Calculated properties

[r2SCAN+rVV10] clean ruthenium (0001) surface, reaction RuCpEt(CO)2 → C9H9O2Ru* + H* (by C-H scission; RuCpEt(CO)2 = dicarbonyl(cyclopentadienyl)(ethyl)ruthenium) at a full inhibitor layer of (dimethylamino)trimethylsilane (bound by SiMe3(NMe2) → SiC5H14N* + ½ H2; 1.9 per nm²), slab cell with a surface area of 1.57 nm² (remark: an unconfirmed saddle; the inhibitors move aside, over an unknown barrier): Bader net atomic charge of the reacting Ru at the saddle point = 0.07 e, Bader net atomic charge of the reacting C at the saddle point = -0.21 e, Bader net atomic charge of the reacting H at the saddle point = 0.01 e